First-principles data

| Formula | Symmetry | System | Method | Density of states within about 0.4 eV of the Fermi level [states/eV per atom] |
|---|---|---|---|---|
| ordered Sn0.125Ge0.875 | Pm | phosphorus-for-germanium substitution (site 14 of 14), dopant: P, 7.14% | LDA+SOC | 0.204 |
| HfMoPt4Si6 | Pm | Al substituting for Si (next to 2 Hf, 2 Mo and 2 Pt), 1 in 12 | r²SCAN | 0.291 |